TiPtSeSTe<sub>2</sub> (P1) by r2SCAN+rVV10 → average DOS within approximately ±0.4 eV of the Fermi level 0.231 states/eV per atom, ΔE<sub>mix</sub> vs. Cm TiPtSe<sub>2</sub>Te<sub>2</sub> and Cm TiPtS<sub>2</sub>Te<sub>2</sub> -0.163 meV/atom
delafossite ScCuO<sub>2</sub>(11-20) surface (R-3m), film 9.6 angstroms in thickness by rigid-ion Morse (force field) → E<sub>surf</sub> 1.2 J/m2
MgLa<sub>2</sub>Ir<sub>3</sub>Ge<sub>4</sub> (C222), Sb<sub>Ge</sub> (site 1 of 3), sublattice concentration 1/12 by DFT (PBEsol) → average DOS within approximately ±0.4 eV of the Fermi level 0.565 states/eV per atom
HfRu<sub>2</sub>Ge(110) surface (Fm-3m), film 8.8 angstroms in thickness by r2SCAN+SOC (remark: doubtful: it includes the strain energy of another functional's geometry) → E<sub>surf</sub> 2.2 J/m2
CdHgSTe (Pm), Te<sub>S</sub><sup>0</sup> (next to 2 Cd and 2 Hg), 24-atom cell, μ<sub>i</sub> = μ<sub>i</sub>(pure element) by PET-OMat-S (machine-learned potential) → energy of formation 0.2 eV
Mg<sub>3</sub>Ru<sub>2</sub>Ga<sub>3</sub> (P-62m), Pt<sub>Ru</sub>, sublattice concentration 1/6 by r2SCAN+rVV10 → substitution energy E<sub>sub</sub> -0.9 eV
Sc4PS4 (I4/m) by DFT (r2SCAN) → theoretical E<sub>g</sub> 0.0 eV
YGa<sub>4</sub> (Imma) by DFT (PBEsol) → compression modulus 76 GPa
wurtzite-derived zinc antimony nitride (Cmc2<sub>1</sub>) by hybrid DFT (HSE06) → mean atomic volume 13 Å3/atom
RhCo<sub>3</sub> (P6<sub>3</sub>/mmc) by DFT (PBEsol) → C<sub>13</sub> 129.9 GPa, C<sub>33</sub> 442.4 GPa, C<sub>44</sub> 106.1 GPa, max. atomic spin moment m<sub>s</sub> 1.721 μ_B, ν<sub>H</sub> 0.296, polycrystalline longitudinal sound velocity 5.967 km/s
HfZr<sub>2</sub>TiTe<sub>8</sub> (P2/m), Sb<sub>Te</sub> (next to 1 Ti and 2 Zr), sublattice concentration 1/16 by HSE06+D3(BJ) → average DOS within approximately ±0.4 eV of the Fermi level 0.194 states/eV per atom
Cd<sub>3</sub>ZnSSe<sub>3</sub> (Pm), Zn<sub>Cd</sub><sup>0</sup> (site 3 of 3), 32-site supercell by DFT (PBEsol) → theoretical max. energy gap near E<sub>F</sub> 0.566 eV, theoretical energy separation between the highest filled and lowest empty states 0.566 eV
Zr<sub>6</sub>GeBi<sub>2</sub>(10-10) surface (P-62m), film 19.8 angstroms in thickness by DFT (r2SCAN) → mean nearest-neighbour distance 2.857 angstrom, vertical distance between the film's topmost and bottommost nuclei 17.96 angstrom, shortest interatomic contact 2.717 angstrom
Sr3CaHf4O12 (Pm), Sn substituting for Hf (site 1 of 2), 1 in 8 by B3LYP → theoretical max. energy gap near E<sub>F</sub> 6.193 eV, theoretical energy separation between the highest filled and lowest empty states 6.193 eV
RhPdAs(10-10) surface (P-62m), film 5.6 angstroms in thickness by DFT (r2SCAN) → mean nearest-neighbour distance 2.426 angstrom, vertical distance between the film's topmost and bottommost nuclei 4.088 angstrom, shortest interatomic contact 2.356 angstrom
Sn<sub>3</sub>Si<sub>4</sub>Ge<sub>7</sub> (Imm2), Ge<sub>Si</sub><sup>0</sup> (site 1 of 4), 28-atom cell, μ<sub>i</sub> = μ<sub>i</sub>(pure element) by optB88-vdW (remark: doubtful: it includes the strain energy of another functional's geometry) → energy of formation 0.0 eV
Bi<sub>2</sub>Te<sub>3</sub> (bismuth(III) telluride) (Pnma), 2D sheet, 1-layer slab by rVV10 → valence band maximum below the vacuum level 5.4 eV; vs experiment: Bi2Te3 (R-3m): ionisation energy = 5.3 eV (photoemission threshold)
MgCdZnSe<sub>3</sub> (Cm), Se<sub>Mg</sub><sup>0</sup>, 36-site supercell by hybrid DFT (HSE06) → theoretical max. energy gap near E<sub>F</sub> 2.091 eV, theoretical energy separation between the highest filled and lowest empty states 2.091 eV
NbMoAl<sub>6</sub> (C2/m) by DFT (r2SCAN) → magnetic moment 0.1 μB per atom
Mg<sub>3</sub>PtGa<sub>3</sub>Ge<sub>2</sub>(10-10) surface (P-62m), film 11.7 angstroms in thickness by hybrid DFT (HSE06) → electron work function 3.8 eV
NiSeO<sub>3</sub> (nickel(II) selenite) (Pnma) by hybrid DFT (HSE06) (remark: not the ground state) → magnetic moment 0.4 μB per atom
AgIn5 (P4/mmm), (110) surface, 4.6 Å film by hybrid DFT (HSE06) → average DOS within approximately ±0.2 eV of the Fermi level 0.488 states/eV per atom
Pb3O4 (Pbam), Fe substituting for Pb (site 2 of 2), 1 in 12 by DFT (r2SCAN) → net spin magnetic moment per cell 4 μ_B, max. atomic spin moment m<sub>s</sub> 3.416 μ_B
Li3Ca2Sc3 (Amm2) by DFT-LDA (remark: doubtful: it includes the strain energy of another functional's geometry) → formation energy 0.3 eV atom⁻¹
LaFeO<sub>3</sub> (lanthanum orthoferrite) (Pnma), N<sub>O</sub> (5-fold site), sublattice concentration 1/24 by DFT (PBEsol) → unit-cell edge length a 5.376 angstrom, unit-cell edge length b 7.595 angstrom, length of lattice vector c 5.436 angstrom, mean dopant–neighbour distance over the 2 closest atoms 1.832 angstrom, ΔV/V (per-atom volumes) -0.186 %
CdZn7S6Te2 (Cm), neutral S vacancy (site 4 of 4), 32-atom cell by hybrid DFT (HSE06) → theoretical max. energy gap near E<sub>F</sub> 2.106 eV, theoretical energy separation between the highest filled and lowest empty states 2.106 eV
1T-niobium disulphide (P-3m1), Zn<sub>Nb</sub>, 11.1% Zn doping by HSE06+D3(BJ) → average DOS within approximately ±0.4 eV of the Fermi level 0.328 states/eV per atom
Sc<sub>3</sub>Zr<sub>2</sub>N<sub>4</sub> (R-3m) by DFT (PBEsol) → average DOS within approximately ±0.2 eV of the Fermi level 0.325 states/eV per atom, G<sub>VRH</sub> 95.42 GPa, isotropic Young's modulus in the Voigt–Reuss–Hill (VRH) scheme 241.5 GPa, C<sub>11</sub> 378.5 GPa, C<sub>12</sub> 96.74 GPa, C<sub>13</sub> 76.99 GPa
BaMg<sub>5</sub>Pt<sub>2</sub>(010) surface (Immm), film 8.2 angstroms in thickness by DFT-LDA → theoretical E<sub>g</sub> 0.0 eV
Sc<sub>5</sub>GeTe<sub>5</sub>(100) surface (C2/m), film 6.0 angstroms in thickness by SG4 → average DOS within approximately ±0.2 eV of the Fermi level 0.672 states/eV per atom
CdZn2S3 (Cm), Ag substituting for Cd (site 2 of 2), 1 in 6 by r2SCAN+D3(BJ)-ATM (remark: doubtful: the moment doesn't fit the electron count, so bands are partly filled on this k-mesh) → theoretical max. energy gap near E<sub>F</sub> 1.893 eV, theoretical energy separation between the highest filled and lowest empty states 0.000 eV
Sr<sub>2</sub>Au<sub>3</sub>Ga (Pmm2) by DFT-LDA → average DOS within approximately ±0.4 eV of the Fermi level 0.519 states/eV per atom